Simulation summary

gaseous CoO(OH), name: hydroxooxocobalt; ωB97X-D3(BJ); harmonic wavenumber (mode 1 of 6 in ascending order): 89 cm-1; harmonic wavenumber (mode 2 of 6 in ascending order): 136 cm-1; harmonic wavenumber (mode 3 of 6 in ascending order): 504 cm-1; harmonic wavenumber (mode 4 of 6 in ascending order): 689 cm-1; harmonic wavenumber (mode 5 of 6 in ascending order): 872 cm-1; harmonic wavenumber (mode 6 of 6 in ascending order): 3957 cm-1